Computed values

We ran r²SCAN+rVV10 on S on the P site (SP) in Au₂PbP₂ (#63) (site fraction 1/12) (remark: doubtful: it includes the strain energy of another functional's geometry) and found that its substitution energy E_sub is 0.94 eV.